Simulation summary

Crystal  Space group  Case  Functional  Remark  Result
glassy InGaZnO₄  -  Ga atom (bonded to 5 O; 3.75 Å from the defect) at interstitial H (charge -1; as H on metal; nearest metals Ga at 1.6 Å, In at 2.1 Å, In at 2.7 Å, Zn at 3.3 Å and In at 3.4 Å)  HSE06 on r²SCAN geometries  such values missed their lab check; a learned potential made the glass; usually not the lowest form at this charge  ⁷¹Ga quadrupolar coupling constant C_Q 32.8 MHz
Y-doped anatase TiO₂ with 2 Y substituting for Ti and 1 oxygen vacancy per 16 formula units  -  lowest arrangement found, stress-free, space group P1, the ideal anatase cell's axes a ≤ b  DFT-PBEsol  the same calculation in r2SCAN+rVV10 missed its lab check; the anatase cell is probably only metastable; functionals disagree on whether it's polar; the cell is polar, so this may be a frozen ferroelectric's response  frequency of the soft mode polarized along a 142 cm⁻¹; soft TO mode frequency for E ∥ b 171 cm⁻¹; soft-mode wavenumber along c 296 cm⁻¹; fraction of the a-axis ionic permittivity due to the soft mode 0.12; soft-mode fraction of the ionic dielectric tensor component ε_ion,bb 0.10; fraction of the c-axis ionic permittivity due to the soft mode 0.10
m-ZrO₂ (-111) slab in vacuum (P21/c, 5 cation layers)  -  with 1 × (O replaced by 2 Cl) on each face per 44 Å² cell  r²SCAN+rVV10  not checked against measurements  CN_eff (cation layer 1 from the surface, two-face average) 6.4; CN_eff (cation layer 2 from the surface, two-face average) 6.8; CN_eff (cation layer 3 from the surface, two-face average) 6.7
hydroxylated α-Al₂O₃(0001) with a bridging OH density of 15.3 nm⁻²  -  band of the Hf-O stretch of O bonded to C and Hf (one mode per cell) at the reacting site after the step O-H* + Hf(MeCp)2Me(OMe) → O-Hf(MeCp)2(OMe)* + CH4, 1.4 nm² cell  DFT-PBEsol  not checked against measurements; the product may have lower forms; less sure, as it couples to atoms that were held  integrated IR absorption intensity per cell, polarised along the surface normal 0.0 km/mol
extra Al atom in hydrogenated amorphous silicon carbide (SiC:H) with 42% H  -  Fermi level at mid-gap  DD-PBE0 on r²SCAN geometries  not checked against measurements; the glass is a bond-switching model; no lower charge was tried  thermodynamically stable charge state 0.00 e
electron-impact fragmentation of Pt(C₂H₄)(CO)₃ gas into the anion Pt(C₂H₄)(CO)₂⁻ and the cation CO⁺  -  -  ωB97M-V//ωB97X-D3(BJ)  not checked against measurements  Eth (thermochemical, 0 K) 14.05 eV
gaseous Ta(NtBu)H  -  name: (tert-butylimido)hydridotantalum  ωB97X-D3(BJ)  a ground state's spin is unsure; lacks the spin-orbit correction  Ta-N internuclear distance 1.734 Å; central atom–ligand distance d(Ta–H) 1.790 Å; H–Ta–N angle 104 deg
gaseous ScBr3  -  10 Pa in 100 Pa of N2  unimolecular rate theory on r²SCAN-D4//PBE0-D3(BJ)  the same calculation in ωB97M-V missed its lab check on main-group rates; the vapour is mostly oligomers, which may decompose faster; faster routes may be missing  log10 of an upper bound on the summed one-step unimolecular decomposition rates via monomers in s⁻¹ at 100 °C -52.7; log10 of an upper bound on the summed one-step unimolecular decomposition rates via monomers in s⁻¹ at 200 °C -37.4; log10 of an upper bound on the summed one-step unimolecular decomposition rates via monomers in s⁻¹ at 300 °C -27.5; log10 of an upper bound on the summed one-step unimolecular decomposition rates via monomers in s⁻¹ at 400 °C -20.7
zinc blende Ga0.75Sc0.25N with La on 4.17% of the cation sites  -  stress-free, one quasi-random Ga34Sc12La2N48 cell  r²SCAN+rVV10  -  ECN(Ga) 4.0; mean bond length around Ga 1.964 Å; ECN(Sc) 4.0; mean bond length around Sc 2.074 Å; ECN(La) 4.0; mean bond length around La 2.318 Å
4H-silicon carbide  -  defect pair of a Si antisite on the C site and O at an interstitial site (Si_C–Oᵢ), 4H polytype, charge 0, C1 symmetry, local vibrational mode: the highest of 3 found about its light atoms, an asymmetric Si-O-Si stretch  HSE06 at r²SCAN's lattice  the structure changed as it relaxed  harmonic vibrational frequency 1219 cm⁻¹
monoclinic HfO2  P21/c  Sr on Hf's site, net spin 0 μB at charge 0 and 1 μB at charge -1, in a metastable form at charge 0  DFT-r2SCAN  one charge is never the lowest (negative U); the host also self-traps holes; such energies were too low in their lab check  vertical optical transition energy for hole ionization at q = 0 4.11 eV
zinc-blende SiGe  F-43m  interstitial Si, an ordered alloy, charge -1, spin 1/2, about C1 symmetry, nucleus: Si with 4 Ge at 2.40 to 2.41 Å, 2.96 Å from the atom with the most spin, mean of 2 alike  PBEsol on HSE06 geometries  the state is in doubt; probably depends on the cell's size  integrated spin magnetization in the atom's Voronoi volume 0.026 electrons
silicon-I  -  defect pair of a N substitutional and O at an interstitial site (N_Si–Oᵢ), charge 0, spin 1/2, about C1 symmetry, nucleus: Si with 4 Si at 2.35 to 2.36 Å, 5.84 Å from the atom with the most spin  DFT-HSE06  the isotropic part lacks core polarization  ²⁹Si isotropic hyperfine coupling constant -18.9 MHz; axial component b of the ²⁹Si hyperfine tensor (A∥ = a + 2b) -2.07 MHz
gaseous TiBr4  -  10 Pa in 100 Pa of N2  unimolecular rate theory on ωB97M(2)//PBE0-D3(BJ)  the same calculation in ωB97M-V missed its lab check on main-group rates  lg(k_upper / s⁻¹) at 100 °C, one-step unimolecular decomposition, sum over channels -27.9; lg(k_upper / s⁻¹) at 200 °C, one-step unimolecular decomposition, sum over channels -18.9; lg(k_upper / s⁻¹) at 300 °C, one-step unimolecular decomposition, sum over channels -13.2; lg(k_upper / s⁻¹) at 400 °C, one-step unimolecular decomposition, sum over channels -9.3; T at which k_uni,max = 0.01 s⁻¹ (upper bound, all one-step unimolecular decomposition channels) 750 °C
wurtzite beryllium oxide  -  Cl at an interstitial site (Clᵢ)  DFT-HSE06  the guest may have taken a host atom's site  dNN(Cl–Be) at q = +1 1.97 Å; dNN(Cl–Be) at q = -1 1.89 Å
wurtzite GaN with Zn on 33.3% of the cation sites and Nb on 16.7% of the cation sites  -  stress-free, one quasi-random Ga24Zn16Nb8N48 cell  r²SCAN+rVV10  -  V per cation 23.93 Å^3; c/a axial ratio 1.597; mean u parameter 0.3816
amorphous In-Ga-Zn-O (In:Ga:Zn = 5:1:3)  -  O atom (bonded to 2 In and 1 Ga; 3.45 Å from the defect) at interstitial H (charge +1; as a hydroxyl; nearest metals Zn at 2.4 Å, In at 2.5 Å, In at 2.8 Å, In at 3.0 Å and In at 3.1 Å)  DFT-r2SCAN  such values missed their lab check; a learned potential made the glass  ¹⁷O quadrupole coupling C_Q (eQV_zz/h) 5.72 MHz; quadrupole asymmetry parameter η 0.28
amorphous In-Ga-Zn oxide (In:Ga:Zn = 1:3:2)  -  O atom (bonded to 1 In and 2 Ga; 3.78 Å from the defect) at an O vacancy holding two H (charge +2; as one H on metal and a hydroxyl; the missing O was bonded to 2 In and 1 Ga; nearest metals Ga at 1.9 Å, In at 2.1 Å, In at 2.2 Å, Ga at 3.2 Å and Ga at 3.2 Å)  DFT-r2SCAN  such values missed their lab check; a learned potential made the glass  ¹⁷O quadrupole coupling C_Q (eQV_zz/h) 5.10 MHz; quadrupole asymmetry parameter η 0.29
H loss from cyclo[C(CH₃)CH₂CH₂CH₂CH₂]* to the surface, giving cyclo[C(CH₃)CH₂CH₂CH₂CH]* + H*, on Rh(211)  -  -  RPBE//rev-vdW-DF2  not checked against measurements  energy of reaction with all species adsorbed separately -0.62 eV
elementary step CH₃C(O)CHC(CH₂)O* + * → CH₃C(O)CHCCH₂* + O* on Mo(321)  -  -  optB88-vdW//rev-vdW-DF2  not checked against measurements  energy of reaction with all species adsorbed separately -1.21 eV
wurtzite GaN with 16.7% Y on the cation sublattice  -  (0001) film at +2% biaxial strain, one quasi-random Ga40Y8N48 cell, single domain  DFT (LDA)  the same calculation in r2SCAN+rVV10 missed its lab check  d33,eff of a clamped film along the film normal 7.20 pm/V
amorphous In-Ga-Zn-O (In:Ga:Zn = 4:2:3)  -  O atom (bonded to 2 In and 2 Ga; 3.71 Å from the defect) at an O vacancy (charge 0; the missing O was bonded to 3 In and 1 Zn; nearest metals In at 1.9 Å, In at 2.2 Å, Zn at 2.3 Å, In at 2.3 Å and Zn at 3.2 Å)  DFT-r2SCAN  not checked against measurements; a learned potential made the glass; it may ionize in a larger cell; with the core hole its sign may differ  initial-state ΔBE(O 1s) vs. the O mean in the defect-free film 0.81 eV; defect-induced initial-state shift in the O 1s binding energy of the same atom -0.01 eV
Ir (iridium)  Fm-3m, no. 225  in tension along [211], other stresses relaxed  RPBE  past the first instability in r2SCAN  Cauchy stress at 7.5% tensile strain 29.5 GPa; Cauchy stress at 10% tensile strain 34.6 GPa; Cauchy stress at 12.5% tensile strain 36.7 GPa; Cauchy stress at 15% tensile strain 36.3 GPa; Cauchy stress at 17.5% tensile strain 34.1 GPa
TS geometry for migration of atomic nitrogen into Al(111)  -  2.0 N atoms/nm², between its most stable site on the surface and that up to 2.15 Å deep  rev-vdW-DF2  -  vibrational wavenumber of N in the frozen host (lower of two modes normal to the path) 364 cm⁻¹; ν⊥(N) (higher of two modes perpendicular to the path, fixed host) 563 cm⁻¹
amorphous In-Ga-O with In:Ga = 1:1  -  Ga atom (bonded to 4 O at 1.83 to 1.89 Å), defect-free, quenched sample 4  DFT-r2SCAN  such values missed their lab check; a learned potential made the glass  ⁷¹Ga quadrupolar coupling constant C_Q -19.0 MHz; quadrupole asymmetry parameter η 0.59
Ca/Zr co-doped zinc-blende AlN (12.5% Ca and 12.5% Zr, as fractions of cation sites)  -  stress-free, one quasi-random Al36Ca6Zr6N48 cell  DFT (LDA)  the same calculation in HSE06 missed its lab check  calculated E_gap (counting any defect levels) 1.71 eV
Mo₃Si-on-Mo₃Si(110) thermal ALD (Si-terminated starting surface, MoBr₄ pulse then SiH₂Cl₂ pulse)  -  doses: 10 Pa for 2 s then 100 Pa for 10 s, with 5 s purges  a mean-field microkinetic model on optB88-vdW//rev-vdW-DF2 (worse than guessing on published processes)  this model missed its lab check; growth from the precursor alone may be false; some by-products' volatility is assumed; self-limited growth, off the film's composition  net GPC (Mo, 100 °C) 3.4 atoms/nm²; net GPC (Si, 100 °C) 6.8 atoms/nm²
CH₃CH on the (0001) surface of ruthenium  -  -  rev-vdW-DF2  -  shortest adsorbate-to-substrate C–Ru bond distance 2.08 Å; shortest adsorbate-to-substrate H–Ru bond distance 1.75 Å; largest C-H bond length inside the adsorbate 1.26 Å; r(C–C) within the adsorbate 1.52 Å
methylated amorphous SiO2 (a model of SiOCH), with 2.8 Si-CH3 and 1.4 OH per nm², carrying the product of C-H* + RuO4 → C-(RuO4·H)*  -  reaction RuO2(OH)(μ-O)* + H2 → RuHO2(μ-O)* + H2O, 1.45 nm² cell  r²SCAN+rVV10  one patch of a glass that a learned potential made; the slab may have a lower form  d(Ru–H) of the new bond in the product 1.58 Å
Ga-doped polar orthorhombic Hf₀.₅Zr₀.₅O₂ (Pca2₁) with Ga on 12.5% of cation sites and charge-compensating vacancies on 3.12% of O sites  -  (001) film at +2% biaxial strain, one quasi-random Hf14Zr14Ga4O62 cell  r²SCAN+rVV10  the polar phase is strongly distorted  ECN(O) 3.1; mean bond length around O 2.106 Å
SbCl₅(s)  -  molecular crystal, space group C2221  rev-vdW-DF2  this method missed its lab check on differences between like compounds  ZPE correction to the sublimation energy -1.1 kJ/mol
B4 zinc oxide  -  defect pair of a substitutional Cu impurity at the Zn site and an O vacancy (Cu_Zn–V_O), charge +1, atom: Zn with 3 O at 1.89 to 1.90 Å, 2.4 Å from the defect  r²SCAN ΔSCF  such values missed their lab check, which had only other elements  Zn 2p binding energy shift with respect to the pristine bulk 1.26 eV; initial-state Zn 2p binding-energy shift with respect to the pristine crystal 1.53 eV; final-state contribution to the Zn 2p core-level shift relative to the perfect crystal -0.27 eV